DFT results

Calculations on CdSn2ZnO4 (space group No. 44) with r2SCAN+D3(BJ) yield a hole effective mass m_h* harmonically averaged over directions of 0.623 m_0.
With rev-vdW-DF2, we obtain for boron nitride (BN) (space group No. 187) (-1% isotropic strain within the (0001) plane) (remark: doubtful) a hole effective mass m_h* harmonically averaged over directions of 0.901 m_0.
Calculations on K2CdH2Br2 (space group No. 123) with PBE+D3(BJ) yield a hole effective mass m_h* harmonically averaged over directions of 0.483 m_0.
With DFT (PBEsol), we obtain for Pb2Cd3S4Se (space group No. 44) a hole effective mass m_h* harmonically averaged over directions of 0.907 m_0.